{"compound": "orthorhombic IrY2Si", "space_group": "Amm2", "method": "WC", "volume [Å^3/atom]": 21}
{"compound": "monoclinic ScPS2", "space_group": "Cm", "method": "rev-vdW-DF2", "volume [Å^3/atom]": 23}
{"compound": "orthorhombic Al2SSe2", "space_group": "Imm2", "method": "PET-OMAD-S (machine-learned potential)", "volume [Å^3/atom]": 24}
{"compound": "rhombohedral NbVC", "space_group": "R3m", "method": "HSE06", "volume [Å^3/atom]": 12}